DFT results

Within rMS-RPBEl, bismuth at the silicon position (Bi(Si)) (9-fold site) in hexagonal ScRuSi (substituted fraction x = 1/9) is found to have a near-Fermi-level density of states (DOS, window half-width ≈ 0.4 eV) of 0.324 states/eV per atom.
Pd substituting for Ag (13-fold site) in Ag4CuIn (space group P4/mmm) (1 in 16) was studied in r2SCAN+SOC, where its near-Fermi-level density of states (DOS, window half-width ≈ 0.4 eV) equals 0.296 states/eV per atom.
Rh3Pt5 (space group I4/mmm) was studied in PBEsol, where its near-Fermi-level density of states (DOS, window half-width ≈ 0.4 eV) equals 1.573 states/eV per atom.
Within TM, CaCo4Cu3O12 (space group Im-3, No. 204) is found to have a near-Fermi-level density of states (DOS, window half-width ≈ 0.4 eV) of 0.550 states/eV per atom, a spin polarization ratio near the Fermi energy of -22.84 % and a maximum local spin moment of 0.164 μB.
Within PBEsol, the neutral niobium vacancy (V(Nb)) in TiNb2Ge6 (space group C222, No. 21) (36-atom host supercell) is found to have a near-Fermi-level density of states (DOS, window half-width ≈ 0.4 eV) of 0.367 states/eV per atom.
Within MS1, Sr3Pt4Ga7 (space group P-1, No. 2) is found to have a near-Fermi-level density of states (DOS, window half-width ≈ 0.4 eV) of 0.417 states/eV per atom.
Cadmium at the zirconium position (Cd(Zr)) in rocksalt ZrC (substituted fraction x = 1/16) was studied in LDA, where its near-Fermi-level density of states (DOS, window half-width ≈ 0.4 eV) equals 0.251 states/eV per atom.
Ti3Nb2Al2C3 (space group R-3m, No. 166) was studied in r2SCAN, where its near-Fermi-level density of states (DOS, window half-width ≈ 0.4 eV) equals 0.336 states/eV per atom.
The neutral strontium vacancy (V(Sr)) in SrRh4P3 (space group P4/mmm, No. 123) (32-atom host supercell) was studied in r2SCAN+SOC, where its near-Fermi-level density of states (DOS, window half-width ≈ 0.4 eV) equals 0.360 states/eV per atom.
The neutral gold vacancy (V(Au)) (site 2 of 2) in Au2Ag (space group Pnma, No. 62) (24-atom host supercell) was studied in HSE06, where its near-Fermi-level density of states (DOS, window half-width ≈ 0.4 eV) equals 0.223 states/eV per atom.
TiNbSi (space group P31m) was studied in rev-vdW-DF2, where its near-Fermi-level density of states (DOS, window half-width ≈ 0.4 eV) equals 0.798 states/eV per atom.
A neutral platinum-on-gallium antisite (Pt(Ga)) (site 1 of 3) in Ca2Pt3InGa4 (space group P-4m2, No. 115) (30-atom host supercell) was studied in r2SCAN+SOC, where its near-Fermi-level density of states (DOS, window half-width ≈ 0.4 eV) equals 0.428 states/eV per atom.
Within LDA, arsenic at the selenium position (As(Se)) (site 2 of 3) in TiMo3S5Se3 (space group Cm, No. 8) (substituted fraction x = 1/6) is found to have a near-Fermi-level density of states (DOS, window half-width ≈ 0.4 eV) of 0.518 states/eV per atom.
C substituting for N in V3Ga2N (space group P4132) (1 in 4) was studied in PBEsol, where its near-Fermi-level density of states (DOS, window half-width ≈ 0.4 eV) equals 0.607 states/eV per atom.
Within r2SCAN, Au substituting for Pt in PtCuAl6 (space group Pmmm) (16.7% Au) is found to have a near-Fermi-level density of states (DOS, window half-width ≈ 0.4 eV) of 0.318 states/eV per atom.
Within HISS, Cu substituting for Ni in MnNi2Al4 (space group R-3m) (1 in 8) is found to have a near-Fermi-level density of states (DOS, window half-width ≈ 0.4 eV) of 0.199 states/eV per atom, a spin polarization ratio near the Fermi energy of 23.06 %, a net spin magnetisation per cell of 15.32 μB and a maximum local spin moment of 3.898 μB.
Within HSE06, Cu substituting for Pt (site 2 of 3) in Sr2Pt4Zn3Al (space group P-4m2) (5% Cu) is found to have a near-Fermi-level density of states (DOS, window half-width ≈ 0.4 eV) of 0.292 states/eV per atom.
Boron at the carbon position (B(C)) (next to 2 Sc and 4 Ta) in ScTaC2 (space group Pmmn, No. 59) (with 12.5% boron) was studied in revTPSS, where its near-Fermi-level density of states (DOS, window half-width ≈ 0.4 eV) equals 0.230 states/eV per atom.
The neutral aluminum vacancy (V(Al)) (next to 8 Al and 4 Mo) in TiMoAl4 (space group I-4m2, No. 119) (48-atom host supercell) was studied in LDA, where its near-Fermi-level density of states (DOS, window half-width ≈ 0.4 eV) equals 0.634 states/eV per atom.
Within PBEsol, MoPd6Zn (space group P4/mmm, No. 123) is found to have a near-Fermi-level density of states (DOS, window half-width ≈ 0.4 eV) of 0.642 states/eV per atom.
La2RuCo3 (space group P63/mmc, No. 194) was studied in PBEsol, where its near-Fermi-level density of states (DOS, window half-width ≈ 0.4 eV) equals 1.359 states/eV per atom.
Au5Sn (space group R32) was studied in SG4, where its near-Fermi-level density of states (DOS, window half-width ≈ 0.4 eV) equals 0.270 states/eV per atom.
Copper at the cobalt position (Cu(Co)) (next to 12 Co) in IrCo7 (space group Fm-3m, No. 225) (substituted fraction x = 1/28) was studied in PBEsol, where its near-Fermi-level density of states (DOS, window half-width ≈ 0.4 eV) equals 1.307 states/eV per atom, its spin polarization ratio near the Fermi energy equals -38.70 %, its net spin magnetisation per cell equals 43.8 μB and its maximum local spin moment equals 1.878 μB.
Within AM05, antimony at the silicon position (Sb(Si)) in Nb3Si2 (space group P4/mbm, No. 127) (substituted fraction x = 1/12) is found to have a near-Fermi-level density of states (DOS, window half-width ≈ 0.4 eV) of 0.620 states/eV per atom.
Within TM, Mo (space group Im-3m, No. 229) is found to have a near-Fermi-level density of states (DOS, window half-width ≈ 0.4 eV) of 0.649 states/eV per atom.
Ti3VN4 (space group Cmmm) was studied in PBEsol, where its near-Fermi-level density of states (DOS, window half-width ≈ 0.4 eV) equals 0.480 states/eV per atom.
Indium at the tantalum position (In(Ta)) in Ba2TaNbO6 (space group Fm-3m, No. 225) (substituted fraction x = 1/4) was studied in PBEsol (remark: doubtful), where its near-Fermi-level density of states (DOS, window half-width ≈ 0.4 eV) equals 0.312 states/eV per atom.
The neutral zinc vacancy (V(Zn)) (next to 8 Sc and 6 Zn) in Sc4Zn3Si (space group R-3m, No. 166) (32-atom host supercell) was studied in r2SCAN, where its near-Fermi-level density of states (DOS, window half-width ≈ 0.4 eV) equals 0.701 states/eV per atom.
The neutral tin vacancy (V(Sn)) in Pt9AlSn2 (space group P4/mmm, No. 123) (24-atom host supercell) was studied in OFR2, where its near-Fermi-level density of states (DOS, window half-width ≈ 0.4 eV) equals 0.634 states/eV per atom.
Within N12, the neutral boron interstitial (B(i)) in Y3VPd12 (space group P4/mmm, No. 123) (32-atom host supercell) is found to have a near-Fermi-level density of states (DOS, window half-width ≈ 0.4 eV) of 0.392 states/eV per atom, a spin polarization ratio near the Fermi energy of 41.40 %, a net spin magnetisation per cell of 1.599 μB and a maximum local spin moment of 0.935 μB.
Ag3AsO4 (space group P-43n, No. 218) was studied in AM05, where its near-Fermi-level density of states (DOS, window half-width ≈ 0.4 eV) equals 0.312 states/eV per atom.
Within LDA, SrZrCu10 (space group Pmmm) is found to have a near-Fermi-level density of states (DOS, window half-width ≈ 0.4 eV) of 0.550 states/eV per atom.